DFT results

Within LAK on r2SCAN geometries, a Zn atom (bonded to 4 O; 3.65 Å from the defect) at an O vacancy holding one H (charge +1; as H on metal; the missing O was bonded to 2 Ga and 1 Zn; nearest metals Ga at 1.7 Å, Zn at 1.8 Å, Ga at 2.1 Å, Zn at 3.6 Å and In at 3.6 Å) in amorphous InGaZnO4 cooled from the melt at 3 K/ps (remark: such values missed their lab check; a learned potential made the glass; includes a lasting rearrangement of the glass) is found to have a quadrupole coupling C_Q of ⁶⁷Zn of 28.2 MHz.

Within r²SCAN, a Zn atom (bonded to 4 O; 3.06 Å from the defect) at an O vacancy holding one H (charge -1; as H on metal; the missing O was bonded to 1 In and 2 Ga; nearest metals Ga at 1.8 Å, Ga at 2.0 Å, Ga at 2.8 Å, In at 3.0 Å and Zn at 3.3 Å) in amorphous In-Ga-Zn oxide (In:Ga:Zn = 1:3:2) (remark: such values missed their lab check; a learned potential made the glass; metals trap two of the electrons, and in HSE06 such forms are almost never as stable as charge +1; includes a lasting rearrangement of the glass) is found to have a quadrupole coupling C_Q of ⁶⁷Zn of 19.9 MHz and a field-gradient asymmetry η of 0.31.

Within r2SCAN with semicore states, a Zn atom (bonded to 5 O at 1.97 to 2.20 Å) in amorphous In-Ga-Zn oxide (In:Ga:Zn = 2:1:2) (defect-free, quenched sample 1) (remark: such values missed their lab check; a learned potential made the glass; the sign means little, as η is near 1) is found to have a quadrupole coupling C_Q of ⁶⁷Zn of 23.1 MHz.

A Zn atom (bonded to 4 O; 3.29 Å from the defect) at an O vacancy (charge 0; the missing O was bonded to 2 In and 2 Zn; nearest metals Zn at 1.7 Å, In at 2.2 Å, In at 2.6 Å, Zn at 3.0 Å and Ga at 3.1 Å) in amorphous multicomponent oxide with In, Ga and Zn cations in a mole ratio of 1:1:2 was studied in r²SCAN (remark: such values missed their lab check; a learned potential made the glass), where its quadrupole coupling C_Q of ⁶⁷Zn equals -24.0 MHz and its field-gradient asymmetry η equals 0.89.

A Zn atom (bonded to 5 O; 3.24 Å from the defect) at interstitial H (charge -1; as H on metal; nearest metals Ga at 1.8 Å, In at 2.1 Å, Zn at 2.6 Å, Zn at 2.7 Å and In at 3.0 Å) in amorphous In-Ga-Zn oxide (In:Ga:Zn = 2:1:1) was studied in r²SCAN (remark: such values missed their lab check; a learned potential made the glass; usually not the lowest form at this charge), where its quadrupole coupling C_Q of ⁶⁷Zn equals 12.3 MHz and its field-gradient asymmetry η equals 0.50.

A Zn atom (bonded to 4 O at 1.91 to 2.22 Å) in amorphous In-Ga-Zn oxide (In:Ga:Zn = 2:1:3) (defect-free, quenched sample 2) was studied in HSE06 on r2SCAN geometries (remark: such values missed their lab check; a learned potential made the glass), where its quadrupole coupling C_Q of ⁶⁷Zn equals 30.5 MHz.

Within HSE06 on r2SCAN geometries, a Zn atom (bonded to 4 O; 3.45 Å from the defect) at an O vacancy (charge +2; the missing O was bonded to 3 In; nearest metals In at 2.2 Å, In at 2.4 Å, In at 2.6 Å, In at 3.2 Å and Zn at 3.3 Å) in amorphous oxide of In and Zn in the atomic ratio 2:1 (remark: such values missed their lab check; a learned potential made the glass) is found to have a quadrupole coupling C_Q of ⁶⁷Zn of 27.4 MHz.

A Zn atom (bonded to 3 O; 2.13 Å from the defect) at an O vacancy (charge +2; the missing O was bonded to 1 Ga and 2 Zn; nearest metals Zn at 2.1 Å, Ga at 2.5 Å, Zn at 2.5 Å, Ga at 2.6 Å and Ga at 3.7 Å) in amorphous oxide of Ga and Zn in the atomic ratio 1:2 was studied in HSE06 on r2SCAN geometries (remark: such values missed their lab check; a learned potential made the glass), where its quadrupole coupling C_Q of ⁶⁷Zn equals 55.1 MHz.

Within LAK on r2SCAN geometries, a Zn atom (bonded to 3 O and 1 H; to 4 O without the defect; 1.77 Å from the defect) at an O vacancy holding one H (charge +1; as H on metal; the missing O was bonded to 4 Zn; nearest metals Zn at 2.0 Å, Zn at 2.0 Å, Zn at 2.0 Å, Zn at 3.0 Å and Zn at 3.4 Å) in amorphous multicomponent oxide with In, Ga and Zn cations in a mole ratio of 1:1:4 (remark: such values missed their lab check; a learned potential made the glass) is found to have a quadrupole coupling C_Q of ⁶⁷Zn of -13.0 MHz.

Within r²SCAN, a Zn atom (bonded to 4 O; 3.63 Å from the defect) at interstitial H (charge -1; as H on metal; nearest metals Ga at 1.6 Å, Ga at 2.3 Å, Zn at 2.6 Å, Zn at 3.1 Å and Zn at 3.3 Å) in amorphous multicomponent oxide with In, Ga and Zn cations in a mole ratio of 1:3:6 (remark: such values missed their lab check; a learned potential made the glass; usually not the lowest form at this charge) is found to have a quadrupole coupling C_Q of ⁶⁷Zn of -16.7 MHz and a field-gradient asymmetry η of 0.28.

A Zn atom (bonded to 5 O; to 4 O without the defect; 2.53 Å from the defect) at interstitial H (charge -1; as a hydroxyl; nearest metals Zn at 2.5 Å, Zn at 2.5 Å, Zn at 2.6 Å, Zn at 2.6 Å and In at 2.7 Å) in amorphous oxide of In and Zn in the atomic ratio 1:2 was studied in HSE06 on r2SCAN geometries (remark: such values missed their lab check; a learned potential made the glass; it may ionize in a larger cell; metals trap two of the electrons, and in HSE06 such forms are almost never as stable as charge +1), where its quadrupole coupling C_Q of ⁶⁷Zn equals -12.8 MHz.

A Zn atom (bonded to 5 O; 2.63 Å from the defect) at interstitial H (charge -1; as H on metal; nearest metals Zn at 1.6 Å, Zn at 1.7 Å, Zn at 2.4 Å, Zn at 2.6 Å and Zn at 3.1 Å) in amorphous oxide of In and Zn in the atomic ratio 1:5 was studied in LAK on r2SCAN geometries (remark: such values missed their lab check; a learned potential made the glass; usually not the lowest form at this charge), where its quadrupole coupling C_Q of ⁶⁷Zn equals 26.2 MHz.

A Zn atom (bonded to 4 O; 2.98 Å from the defect) at an O vacancy (charge 0; the missing O was bonded to 1 In and 1 Ga; nearest metals Ga at 1.6 Å, In at 1.7 Å, Ga at 2.8 Å, Zn at 3.0 Å and Ga at 3.7 Å) in amorphous multicomponent oxide with In, Ga and Zn cations in a mole ratio of 1:4:1 was studied in LAK on r2SCAN geometries (remark: such values missed their lab check; a learned potential made the glass), where its quadrupole coupling C_Q of ⁶⁷Zn equals 14.6 MHz.

A Zn atom (bonded to 4 O; 3.35 Å from the defect) at interstitial H (charge -1; as H on metal; nearest metals In at 1.7 Å, In at 2.4 Å, In at 3.1 Å, Zn at 3.3 Å and Zn at 3.6 Å) in amorphous multicomponent oxide with In, Ga and Zn cations in a mole ratio of 4:2:3 was studied in r²SCAN (remark: such values missed their lab check; a learned potential made the glass; usually not the lowest form at this charge), where its quadrupole coupling C_Q of ⁶⁷Zn equals 22.4 MHz and its field-gradient asymmetry η equals 0.45.

A Zn atom (bonded to 5 O; 3.76 Å from the defect) at an O vacancy (charge 0; the missing O was bonded to 1 In and 3 Zn; nearest metals In at 1.5 Å, Zn at 1.8 Å, Zn at 1.9 Å, Zn at 2.6 Å and Zn at 3.0 Å) in amorphous multicomponent oxide with In, Ga and Zn cations in a mole ratio of 5:1:6 was studied in HSE06 on r2SCAN geometries (remark: such values missed their lab check; a learned potential made the glass), where its quadrupole coupling C_Q of ⁶⁷Zn equals 9.8 MHz.

Within LAK on r2SCAN geometries, a Zn atom (bonded to 4 O; 2.45 Å from the defect) at an O vacancy holding one H (charge -1; as H on metal; the missing O was bonded to 1 In and 3 Zn; nearest metals Zn at 1.5 Å, Zn at 1.7 Å, Zn at 1.8 Å, Zn at 2.6 Å and Zn at 2.9 Å) in amorphous In-Zn oxide (In:Zn = 1:3) (remark: such values missed their lab check; a learned potential made the glass; metals trap two of the electrons, and in HSE06 such forms are almost never as stable as charge +1) is found to have a quadrupole coupling C_Q of ⁶⁷Zn of 10.6 MHz.

A Zn atom (bonded to 3 O; to 4 O without the defect; 2.48 Å from the defect) at an O vacancy holding one H (charge +1; as H on metal; the missing O was bonded to 2 In, 1 Ga and 1 Zn; nearest metals Ga at 1.8 Å, In at 2.1 Å, Zn at 2.5 Å, In at 2.5 Å and In at 3.6 Å) in amorphous multicomponent oxide with In, Ga and Zn cations in a mole ratio of 2:3:1 was studied in HSE06 on r2SCAN geometries (remark: such values missed their lab check; a learned potential made the glass), where its quadrupole coupling C_Q of ⁶⁷Zn equals 51.1 MHz.